Computed values

A (110) film of GaP (about 8 Å thick, with As for the outermost P) was studied in DFT-HSE06, where its calculated electronic band gap equals 1.64 eV.